DFT results

compound  case  theory  remark  result
cleavage of hydrogen from surface-bound CH3NH, with CH3N and H both staying adsorbed, on θ-CuAl2(001) terminated by aluminum  -  r²SCAN+rVV10//rev-vdW-DF2  not checked against measurements  reaction energy for separately adsorbed reactants and products -0.02 eV
amorphous Si3N4 film surface with NH2 and NH site densities of 4.3 and 4.3 nm⁻², respectively  reaction N-H* + MoO2(acac)2 → N-MoO2(acac)* + Hacac (MoO2(acac)2 = bis(acetylacetonato)dioxomolybdenum) at a full inhibitor layer of acetylacetone (enol) (bound by Hacac + NH2* → C5H7O2* + NH3; 3.4 per nm²), 1.16 nm² surface unit cell  HSE06-D3(BJ)//r²SCAN+rVV10  not checked against measurements; from a constrained structure, not a true saddle; its edge-sharing tetrahedra may be unusually reactive; one patch of a glass that a learned potential made; the slab has a lower form  energy of the transition state with respect to the separated reactants 3.89 eV; ETS(inhibited) − ETS(uninhibited), each at its best site 4.59 eV
2×1-reconstructed clean Si(001)  reaction PH3(g) → PH2* + H* (dissociative adsorption; PH2 goes to the Si atom and H to the As atom) at the two atoms of one dimer (bare Si and bare As), surface cell area 2.36 nm²  RPBE//r²SCAN+rVV10  r2SCAN+rVV10 missed its lab check on barriers; a higher saddle may lie on the way; the adsorbed state is at another site  forward reaction barrier from the adsorbed state 1.20 eV
monolayer BN on a polar monolayer of α-In2Se3-type In2Te3  √3×√3 on 1×1 cells, rotated by 30°, the polar layer strained to fit, the polar layer's dipole towards BN, which lies on its fourfold side  r²SCAN+rVV10  not checked against measurements  VBO (BN − polar layer) -1.471 eV; BN VBM vs. vacuum below the polar layer -7.267 eV